Calculated properties

Compound	Symmetry	Case	Method	Remark	ΔE_f [eV]
intermetallic Zr6AuBi2	No. 157	neutral H interstitial (H_i), 27-atom supercell, referenced to the pure elements	PET-OMAD-S (machine-learned potential)	-	-0.79
intermetallic Y3Sn7	No. 65	neutral Sn vacancy (V_Sn) (site 2 of 4), Y-rich case, periodic cell with 30 atoms	LDA	doubtful: it includes the strain energy of another functional's geometry	1.17
tantalum niobium tungsten carbide TaNb3W2C3	No. 156	neutral W-on-Nb antisite (W_Nb) (site 3 of 3), 36-atom supercell, referenced to the pure elements	SevenNet-l3i5 (machine-learned potential)	-	0.62
Pt4Ni3Ga	C2/m	neutral Ga vacancy, 32-atom cell, from the pure elements	PBEsol	-	2.89
gadolinium palladium oxide GdPd2O4	No. 88	neutral B interstitial (B_i), 28-atom supercell, referenced to the pure elements	r2SCAN	-	-2.13
intermetallic FeCo3Al2	No. 123	neutral Co vacancy (V_Co) (14-fold site), 24-atom supercell, referenced to the pure elements	PBEsol	-	1.48
Y6TaNbO14	C2/m	neutral Nb interstitial, 44-atom cell, from the pure elements	PBEsol	-	2.90
TiAl4GeO10	No. 38	neutral O vacancy (V_O) (next to 3 Al and 1 Ti), 48-atom supercell, referenced to the pure elements	PBEsol	-	6.42
intermetallic BaZn2Al	No. 160	neutral Zn vacancy (V_Zn) (site 1 of 2), 32-atom supercell, referenced to the pure elements	WC	doubtful: it includes the strain energy of another functional's geometry	0.88
Mg2Ru2P	C2/m	neutral H interstitial, 30-atom cell, from the pure elements	MACE-MPA-0 (machine-learned potential)	-	0.07
intermetallic Ag2Cu	No. 123	neutral Ag-on-Cu antisite (Ag_Cu), Ag-rich case, periodic cell with 24 atoms	optB88-vdW	doubtful: it includes the strain energy of another functional's geometry	0.33
Hf4SSe3Te4	Pm	neutral Se vacancy (site 2 of 3), 24-atom cell, from the pure elements	r2SCAN+D3(BJ)	doubtful: it includes the strain energy of another functional's geometry	4.52
Mo4S2Se5Te	No. 156	neutral S-on-Se antisite (S_Se) (site 2 of 5), 36-atom supercell, referenced to the pure elements	LDA	doubtful: it includes the strain energy of another functional's geometry	-0.65
Pb6S4SeTe	No. 8	neutral S vacancy (V_S) (site 2 of 4), 36-atom supercell, referenced to the pure elements	r2SCAN+rVV10	-	2.53
intermetallic Ca2MgAu4Ga3	No. 115	neutral Au-on-Ga antisite (Au_Ga) (4-fold site), 30-atom supercell, referenced to the pure elements	HSE06	doubtful: it includes the strain energy of another functional's geometry	0.16
radium tin fluoride RaSnF6	No. 148	neutral He interstitial (He_i), 24-atom supercell, referenced to the pure elements	HSE06	-	0.75